Simulation summary

r2SCAN+rVV10 gives the band of the Si-O stretch of O bonded to Si and Zn (mixed with the Zn-O stretch of O bonded to Si and Zn; one mode per cell) at the reacting site before the step Zn-O-H* + HfCl4 → Zn-O-HfCl3* + HCl (earlier: ZnMe2 binds at O-H and loses Me as CH4, then H2O replaces the grafted group's Me with OH, releasing CH4) on α-cristobalite SiO2(101) with 4.9 single silanols per nm² (1.6 nm² cell) an average length of the stretching bonds of 1.587 Å, an axial component of the bond's Cartesian interatomic force constant of 32.7 eV/Å² and a weight of the assigned motion in the band of 77 %. rev-vdW-DF2 predicts that the band of the Ge-H stretch of GeH bonded to Ge and two Si (one mode per cell) at the reacting site after the step SiHCl3(g) → SiCl3* + H* (at the two atoms of one dimer (bare Ge and bare Ge)) on bare silicon (001) surface with a 2×1 reconstruction (computational cell 2.4 nm² in area) (remark: the product may have lower forms) has an average length of the stretching bonds of 1.554 Å. rev-vdW-DF2 gives the band of the Si-C stretch of CH3 bonded to Si (mixed with the symmetric Si-N stretch of NH bonded to two Si; one mode per cell) at the reacting site after the step N-H* + SiMe3Cl → N-SiMe3* + HCl on β-Si3N4(0001) with 6.0 NH2 and 6.0 NH per nm² (1.5 nm² cell) (remark: the product may have lower forms) an average length of the stretching bonds of 1.884 Å.